DFT results

compound; space group; theory; remark; result
Fm-3m KF(100) on Fm-3m CaF2(110), fit 2; -; r2SCAN+rVV10; -; "work of separation 0.431 J/m²; shortest distance across 2.27 Å; interface dipole -0.354 eV"
AgNbO3/CaHfO3 heterojunction (substrate: AgNbO3(001)); -; a dielectric-dependent hybrid with spin–orbit coupling; -; "hole barrier from the first layer into the second 1.17 eV; calculated first layer's gap 2.26 eV; calculated second layer's gap 6.72 eV"
CaSi on InAlAs2(001); -; r2SCAN with HSE06 band edges; "this method failed a lab check: a barrier's change between two contacts on one III–V crystal; this method failed a lab check: a barrier's change between two nitrides or other such compounds on Si or Ge"; "electron barrier 0.0952 eV; hole barrier 1.26 eV"
CdTe(110) [F-43m] on BaAl2O4(0001) [P6322]; -; r2SCAN+rVV10 with HSE06 band edges; -; "valence offset (film less substrate) 2.44 eV; conduction offset (film less substrate) -1.90 eV"
GaN(11-20) [P63mc] on AlAs(110) [F-43m]; -; r2SCAN+rVV10 with HSE06 band edges; -; "valence offset (film less substrate) -1.16 eV; conduction offset (film less substrate) 0.0624 eV"
NiSi2(110) [Fm-3m]/Bi4Ge3O12(110) [I-43d] stack; -; r2SCAN+rVV10 with HSE06 band edges; this method failed a lab check: a barrier's change between two metals on one substrate; "electron barrier 1.97 eV; hole barrier 2.61 eV"
CaF2(110) [Fm-3m]/Lu2WO6(101) [P2/c], lattice match 3; -; r2SCAN+rVV10; -; "work of separation 1.20 J/m²; shortest distance across 2.10 Å; interface dipole -2.43 eV"
PdGe on InAs(110); -; DFT-r2SCAN; -; interface energy 0.671 J/m²
Cmcm Hf3AlN(021) on Ia-3 Mg3P2(110); -; r2SCAN+rVV10 with HSE06 band edges; this method failed a lab check: a barrier's change between two metals on one substrate; "electron barrier 0.149 eV; hole barrier 2.08 eV"
interface between Bi and SiGe(110); -; DFT-r2SCAN; -; interface energy 0.606 J/m²
P63mc BeO(0001)B on R-3 CaSnO3(0001), fit 2; -; r2SCAN+rVV10 with HSE06 band edges; -; "valence offset (film less substrate) -0.791 eV; conduction offset (film less substrate) 4.00 eV"
Ge/Si0.15625Ge0.84375 on Si0.03Ge0.97(001); -; HSE06 with spin–orbit coupling; -; "electron barrier from the first layer into the second 0.0295 eV; hole barrier from the first layer into the second 0.111 eV; calculated first layer's gap 0.715 eV; calculated second layer's gap 0.855 eV"
CaO(100) [Fm-3m]/HfZrO4(101) [P-1] [baddeleyite (-101)]; -; r2SCAN+rVV10; -; "work of separation 1.56 J/m²; shortest distance across 2.07 Å; interface dipole -2.02 eV"
Zn4TeS3; I-42m; DFT-r2SCAN; -; formation energy -0.8 eV/atom
Y on Cd2SeTe(110); -; r2SCAN with HSE06 band edges; "this method failed a lab check: a barrier's change between two contacts on one III–V crystal; this method failed a lab check: a barrier's change between two nitrides or other such compounds on Si or Ge"; "electron barrier -0.398 eV; hole barrier 1.49 eV"
MgS(100) [Fm-3m]/Cu2ZnGeS4(001) [I-42m]; -; r2SCAN+rVV10; -; "work of separation 0.864 J/m²; shortest distance across 2.43 Å; interface dipole -0.521 eV"
InAlAs (In fraction 0.75)/In0.5625Al0.4375As0.6875P0.3125 heterojunction (substrate: In0.875Al0.125As(001)); -; HSE06 with spin–orbit coupling; -; "electron barrier from the first layer into the second 0.369 eV; hole barrier from the first layer into the second 0.0773 eV; calculated first layer's gap 0.766 eV; calculated second layer's gap 1.21 eV"
Mg3Zn3In2N2S6; No. 29; DFT-HSE06; -; "calculated least direct gap 1.66 eV; calculated band gap with spin-orbit coupling 1.65 eV"
RbLuO2(0001) [R-3m] on RbDyO2(0001) [R-3m], lattice match 2; -; r2SCAN+rVV10 with HSE06 band edges; 4f levels left out; "valence offset (film less substrate) 0.0154 eV; conduction offset (film less substrate) 0.149 eV"
AlP(110) [F-43m] on CdP2(100) [Pna21]; -; r2SCAN+rVV10 with HSE06 band edges; -; "valence offset (film less substrate) -0.398 eV; conduction offset (film less substrate) -0.250 eV"
KCl(110) [Fm-3m]/Y3TaO7(100) [C2221]; -; r2SCAN+rVV10; -; "work of separation 0.827 J/m²; shortest distance across 2.56 Å; interface dipole 0.926 eV"
Fm-3m MgO(100) on I4/mcm TlSe(211); -; r2SCAN+rVV10 with HSE06 band edges; -; "valence offset (film less substrate) -2.17 eV; conduction offset (film less substrate) 4.00 eV"
CdBr2(0001) [P63mc] [4H polytype]/InP(111)B [F-43m]; -; r2SCAN+rVV10; -; "work of separation 0.243 J/m²; shortest distance across 3.29 Å; interface dipole -0.364 eV"
Pm-3m NdCd(100) on Fm-3m BaO(100); -; r2SCAN+rVV10; -; "shortest distance across 2.31 Å; interface dipole 1.96 eV"
Mg2Sn(111) [Fm-3m]/Zn2PN3(100) [Cmc21]; -; r2SCAN+rVV10; -; "work of separation 1.21 J/m²; shortest distance across 2.05 Å; interface dipole -0.665 eV"
PtIn2(110) [Fm-3m]/InGaSb2(100) [P-4m2] [zincblende (110)] stack; -; r2SCAN+rVV10 with HSE06 band edges; this method failed a lab check: a barrier's change between two metals on one substrate; "electron barrier 0.0327 eV; hole barrier 0.0798 eV"
AgBr(100) [Fm-3m]/V2Se9(110) [C2/c]; -; r2SCAN+rVV10; -; "work of separation 0.363 J/m²; shortest distance across 2.60 Å; interface dipole 0.513 eV"
P63mc AlN(11-20) on F-43m SiGe(110); -; r2SCAN+rVV10 with HSE06 band edges; -; "valence offset (film less substrate) -3.12 eV; conduction offset (film less substrate) 1.52 eV"
Pnma Ba3GeO(010) on F-43m GaP(100); -; r2SCAN+rVV10 with HSE06 band edges; -; "valence offset (film less substrate) 0.384 eV; conduction offset (film less substrate) -1.25 eV"
ZrSiO4(100) [I41/amd] on CuInO2(01-12) [R-3m]; -; r2SCAN+rVV10 with HSE06 band edges; -; "valence offset (film less substrate) -2.32 eV; conduction offset (film less substrate) 2.48 eV"
In0.1875Ga0.8125As0.3125Sb0.6875/InAlSb (In fraction 0.1875) heterojunction (substrate: InAs(001)); -; HSE06 with spin–orbit coupling; -; "electron barrier from the first layer into the second 0.744 eV; hole barrier from the first layer into the second 0.186 eV; calculated first layer's gap 0.340 eV; calculated second layer's gap 1.27 eV"
Xe(111) [Fm-3m]/Ag3PS4(010) [Pmn21]; -; r2SCAN+rVV10; -; "work of separation 0.179 J/m²; shortest distance across 3.85 Å; interface dipole -0.206 eV"